DFT results

CoMn4O8 (space group C2/m) (at 600 K) was studied in r2SCAN+U, where its lattice thermal conductivity within one 100 nm grain (a) equals 5.2 W/(m K), its lattice thermal conductivity within one 100 nm grain (b) equals 6.7 W/(m K) and its lattice thermal conductivity within one 100 nm grain (c) equals 2.4 W/(m K).